tetragonal AgGa2Se4 (space group P-42m) | r2SCAN+rVV10 | real part of the dielectric constant at a wavelength of 633 nm 4.2 | imaginary part of the relative permittivity at 633 nm 2.0
orthorhombic Ru3Rh5 (space group Pmm2) | DFT-r2SCAN | real part of the dielectric constant at a wavelength of 633 nm -18 | imaginary part of the relative permittivity at 633 nm 46
orthorhombic ScAu2In2 (space group Pmmn) | DFT-r2SCAN | real part of the dielectric constant at a wavelength of 633 nm -4.6 | imaginary part of the relative permittivity at 633 nm 32
monoclinic Sr2CaSn6 (space group C2/m) | DFT-r2SCAN | real part of the dielectric constant at a wavelength of 633 nm -1.1 | imaginary part of the relative permittivity at 633 nm 25
orthorhombic Nb6InSn (space group Amm2) | DFT-r2SCAN | real part of the dielectric constant at a wavelength of 633 nm 0.19 | imaginary part of the relative permittivity at 633 nm 24
Eu2Sc2Ge2O (space group I4/mmm) | DFT-r2SCAN | real part of the dielectric constant at a wavelength of 633 nm 4.5 | imaginary part of the relative permittivity at 633 nm 14
tetragonal LaCuGa6 (space group P4/mmm) | DFT-r2SCAN | real part of the dielectric constant at a wavelength of 633 nm 0.51 | imaginary part of the relative permittivity at 633 nm 24
tetragonal LaNiGa2Al4 (space group P4/mmm) | DFT-r2SCAN | real part of the dielectric constant at a wavelength of 633 nm 4.0 | imaginary part of the relative permittivity at 633 nm 20
rhombohedral Pd4InGa3 (space group R3) | DFT-r2SCAN | real part of the dielectric constant at a wavelength of 633 nm 0.99 | imaginary part of the relative permittivity at 633 nm 29
CoP2 (space group Pnnm) | DFT-r2SCAN | real part of the dielectric constant at a wavelength of 633 nm 19 | imaginary part of the relative permittivity at 633 nm 9.8
cubic CaPdAuBi (space group F-43m) | DFT-r2SCAN | real part of the dielectric constant at a wavelength of 633 nm -9.1 | imaginary part of the relative permittivity at 633 nm 15
LaSc3Ga4 (space group Pmma) | DFT-r2SCAN | real part of the dielectric constant at a wavelength of 633 nm 1.3 | imaginary part of the relative permittivity at 633 nm 25
orthorhombic Y3Ru (space group Pnma) | DFT-r2SCAN | real part of the dielectric constant at a wavelength of 633 nm 2.7 | imaginary part of the relative permittivity at 633 nm 21
tetragonal Sr2Pt4GaGe3 (space group P-4m2) | DFT-r2SCAN | real part of the dielectric constant at a wavelength of 633 nm -8.8 | imaginary part of the relative permittivity at 633 nm 16
monoclinic NiInGa4 (space group P2_1/m) | DFT-r2SCAN | real part of the dielectric constant at a wavelength of 633 nm -21 | imaginary part of the relative permittivity at 633 nm 29
rhombohedral MnCo2Zn2 (space group R-3m) | DFT-r2SCAN | real part of the dielectric constant at a wavelength of 633 nm 2.6 | imaginary part of the relative permittivity at 633 nm 16
orthorhombic Tm2Te5 (space group Cmcm) | r2SCAN+rVV10 | real part of the dielectric constant at a wavelength of 633 nm -0.22 | imaginary part of the relative permittivity at 633 nm 3.3
YbRh2SiP (space group I4mm) | DFT-r2SCAN | real part of the dielectric constant at a wavelength of 633 nm -3.1 | imaginary part of the relative permittivity at 633 nm 17
orthorhombic Mg8AuZn2 (space group Immm) | DFT-r2SCAN | real part of the dielectric constant at a wavelength of 633 nm -26 | imaginary part of the relative permittivity at 633 nm 33
orthorhombic Sc4HfP5 (space group Immm) | DFT-r2SCAN | real part of the dielectric constant at a wavelength of 633 nm 9.7 | imaginary part of the relative permittivity at 633 nm 11
Sr5Si3 (space group I4/mcm) | DFT-r2SCAN | real part of the dielectric constant at a wavelength of 633 nm 14 | imaginary part of the relative permittivity at 633 nm 12
tetragonal LaPtAl2Si (space group I4mm) | DFT-r2SCAN | real part of the dielectric constant at a wavelength of 633 nm 3.5 | imaginary part of the relative permittivity at 633 nm 22
Ti6Bi2As (space group P-62m) | DFT-r2SCAN | real part of the dielectric constant at a wavelength of 633 nm -2.7 | imaginary part of the relative permittivity at 633 nm 17
orthorhombic Cu7As (space group Pmmn) | r2SCAN+rVV10 | real part of the dielectric constant at a wavelength of 633 nm -13 | imaginary part of the relative permittivity at 633 nm 11